Calculated properties

When the gas-phase reaction B(NH2)(NMe2)2 → B(NMe2)2 + NH2 is calculated with a collision-limit estimate on ωB97M-V//PBE0-D3(BJ) (remark: not checked against measurements), the log10 k∞ (s⁻¹), upper bound, 200 °C is -38.8, the log10 k∞ (s⁻¹), upper bound, 300 °C is -28.7 and the log10 k∞ (s⁻¹), upper bound, 400 °C is -21.7.